Calculated properties

compound & symmetry & theory & E$_{f}$ [eV/atom] \\
\hline
sodium metathioborate & R3m & PBE & -0.31 \\